DFT results

According to r²SCAN0, tin-site lead (PbSn) in FrSnTe3 (P-1, triclinic) (1/6 substitution) has a computed width of the largest electronic gap close to EF of 2.050 eV and a computed gap between the highest occupied and lowest unoccupied levels of 2.050 eV.

At the DD-RSH-CAM level, Se substituting for Cl (4-fold site) in MgH2OCl2 (Pnma) (12.5% Se) (remark: doubtful) shows a computed width of the largest electronic gap close to EF of 3.401 eV, a total magnetization of the cell of 0.333 μB and a largest atomic spin magnetic moment of 0.205 μB.

According to HSE06+D3(BJ), a neutral vacancy on the tin sublattice (VSn) (site 1 of 5) in Sn7ZnO8 (Amm2, orthorhombic) (32-atom host supercell) has a computed width of the largest electronic gap close to EF of 1.279 eV and a computed gap between the highest occupied and lowest unoccupied levels of 0.169 eV.

In experiments on undoped AlSb (zincblende, F-43m), the band gap is 1.63 eV. At the DD-RSH-CAM level, aluminum-site vanadium in aluminum antimonide (AlSb) (F-43m, cubic) (1/16 substitution) shows a computed width of the largest electronic gap close to EF of 1.460 eV, a computed gap between the highest occupied and lowest unoccupied levels of 1.460 eV, a total magnetization of the cell of 2 μB and a largest atomic spin magnetic moment of 2.321 μB.